First-principles data

compound; space group; case; functional; remark; result
CsCa4AsO3; P-6m2; -; MACE-MPA-0 (machine-learned potential); -; "Hill shear modulus 15.10 GPa; E_VRH 39.66 GPa; C11 84.87 GPa; C12 50.85 GPa; C13 14.85 GPa; C33 35.86 GPa"
CoMo2; Fm-3m, cubic; at 3 GPa; PBEsol; -; V/N 14.9 Å³/atom
ordered Mg0.5Zn0.5O; Pmma, orthorhombic; biaxial ε_∥ = -2%, (100) plane; PBE+D3(BJ); without LO-TO splitting; highest-frequency Γ mode without LO–TO splitting 605 cm⁻¹
CdSiS3; -; sheet; LDA; -; formation enthalpy -0.39 eV per atom